AuGaS₂ (space group P6̄m2, no. 187) by PBE+D3 (remark: doubtful: it includes the strain energy of another functional's geometry) → formation energy from the elements -0.09 eV per atom
ordered Sn₀.₃₇₅Si₀.₁₂₅Ge₀.₅ (space group Amm2, no. 38) by PBE → mean atomic volume 28.0 Å³ per atom
LiInSn₂O₆ (space group Pmm2, no. 25), ε_biax = -1.5% in the (001) plane by PBEsol → elastic strain energy 4.685 meV per atom, average of the two in-plane principal stresses (tension taken as positive) -3.458 GPa
ordered InAs₀.₅Sb₀.₅ (space group P3m1, no. 156) by PBEsol (remark: doubtful) → ρ_calc 5.637 g/cm3
Ta3V3C2N (space group P3), on the lattice of Ta3Nb3C2N by LDA → electronic DOS in a window of about ±0.2 eV centered on the Fermi energy 0.524 states/eV per atom
WO₂ (space group P4₂/mnm, no. 136), fixed SnO₂ cell by PW91 → electronic DOS in a window of about ±0.2 eV centered on the Fermi energy 0.959 states/eV per atom
L11 NiCu, ε_biax = -2.4% in the (0001) plane by PBEsol (remark: doubtful) → electronic DOS in a window of about ±0.2 eV centered on the Fermi energy 0.792 states/eV per atom
MnSeTe (space group P2₁/c, no. 14) by PBEsol → mean atomic volume 19.5 Å³ per atom
Pb₄CGe₃ (space group Amm2, no. 38) by PBE+D3(BJ) → calculated Eg 0.00 eV
Au₂MnSn (space group Fm3̄m, no. 225) by PBEsol → ρ_calc 13.14 g/cm3, average nearest-neighbor distance 2.856 angstrom, a 6.596 angstrom, ⟨d⟩ from the Mn site to its 8 NNs 2.856 angstrom
La₂PdNiSi₄ (space group Amm2, no. 38) by PBEsol → formation energy from the elements -0.76 eV per atom
Mg₄As₂O₉ (space group P3̄c1, no. 165), ε_biax = -3.6% in the (0001) plane by PBE (remark: doubtful) → hole eff. mass (directional harmonic avg.) 1.796 mₑ
Ti₄Al₂CN (space group P3̄m1, no. 164), ε_biax = -2.4% in the (101̄0) plane by PBEsol → mean atomic volume 12.8 Å³ per atom
LaLuAl₂O₆ (space group I4̄2m, no. 121), -1% uniaxial strain parallel to [110] by PBE → mean transverse normal strain 0.265 %
ordered Sn₀.₁Ge₀.₉ (space group Imm2, no. 44) by PET-MAD-S 1.6 (machine-learned potential) (remark: without LO-TO splitting) → highest Γ-point phonon frequency 280 cm^-1
InSbSeTe2 (space group R3m) by PET-OMat-S+D3(BJ) (machine-learned potential) → stiffness matrix element C44 7.97 GPa